Crystal, Functional, Remark, Result
"4H-SiC crystal grown in hydrogen (10^−1 bar, 1550 °C, anion share 1) with B incorporated at 10^16.7 cm⁻³", VASP (PBEsol), "hydrogen from H2 or its compound with the anion, whichever gives it the lower chemical potential", log₁₀ of the hole density in cm⁻³ 16.50; acceptor level EA 0.160 eV; supersaturation Δμ -1.07 eV
C-doped GaAs–5% GaP (doping level 10^16 cm⁻³) annealed at 500 °C after growth at 800 °C in 10^−2 bar of hydrogen at anion share 0.2, our DFT code (r²SCAN), -, log₁₀ of the hole density in cm⁻³ 16.15; acceptor level EA 0.0211 eV; supersaturation Δμ 0.365 eV
"aluminum-doped 4H-SiC with a doping concentration of 10^19.65 cm⁻³, annealed at 1200 °C after growth at 2000 °C, an anion share of 1 and a hydrogen pressure of 10^−1 bar", VASP (PBEsol with hybrid band edges), "hydrogen from H2 or its compound with the anion, whichever gives it the lower chemical potential", log₁₀ of the hole density in cm⁻³ 17.24; common logarithm of the compensating charge per cubic centimetre 16.71; common logarithm of the solubility per cubic centimeter 20.11; supersaturation Δμ -0.343 eV
"GaP–InP alloy (47% InP) with magnesium and tellurium doping levels of 10^18.8 and 10^18.65 cm⁻³, respectively, grown at 1000 °C (anion share 0.68, hydrogen pressure 10^−4 bar) and post-annealed at 600 °C", VASP (PBEsol), -, log₁₀ of the hole density in cm⁻³ 18.26; common logarithm of the solubility per cubic centimeter 19.38; supersaturation Δμ -0.146 eV
"MgTe, doped with 10^18 cm⁻³ Li, grown at 1000 °C with anion share 0.4", VASP (PBEsol with hybrid band edges), an upper limit, log₁₀ of the hole density in cm⁻³ 0.0000
"silver-doped ZnTe with a dopant concentration of 10^17.63 cm⁻³, grown at 720 °C and anion share 1", VASP (PBEsol with hybrid band edges), -, log₁₀ of the hole density in cm⁻³ 17.40; acceptor level EA 0.0820 eV; common logarithm of the compensating charge per cubic centimetre 14.63; supersaturation Δμ -0.544 eV
"niobium-doped WS₂ with a dopant concentration of 10^20.3 cm⁻³, grown at 1100 °C and anion share 0.85", HSE06 defect energies with mass action, -, log₁₀ of the hole density in cm⁻³ 19.64; supersaturation Δμ -0.356 eV
10^16.9 cm⁻³ Zn-doped Si after growth at 1100 °C in 10^−2 bar of hydrogen followed by an anneal at 675 °C, VASP (PBEsol with hybrid band edges), -, log₁₀ of the hole density in cm⁻³ 16.70; supersaturation Δμ 0.0363 eV
"SnSe, doped with 10^18.2 cm⁻³ Na, grown at 400 °C with anion share 1", VASP (PBEsol with hybrid band edges), -, log₁₀ of the hole density in cm⁻³ 18.65; common logarithm of the compensating charge per cubic centimetre 12.66; common logarithm of the solubility per cubic centimeter 19.78; supersaturation Δμ -0.374 eV
"CuGaO2, doped with 10^15 cm⁻³ Mg, grown at 670 °C with anion share 0.4 and copper share 1", our DFT code (r²SCAN), -, log₁₀ of the hole density in cm⁻³ 18.81; common logarithm of the solubility per cubic centimeter 21.48; supersaturation Δμ -1.56 eV
"Ge, doped with 10^20.35 cm⁻³ Ga, grown at 550 °C", "HSE (25% exact exchange in Si, 33% in Ge) defect energies in mass action", -, log₁₀ of the hole density in cm⁻³ 20.35
"GaP with a GaAs content of 24% and zinc doping of 10^19 cm⁻³, for a growth temperature of 1000 °C and an anion share of 0.8", VASP (PBEsol), -, log₁₀ of the hole density in cm⁻³ 19.00; common logarithm of the solubility per cubic centimeter 20.43; supersaturation Δμ -0.705 eV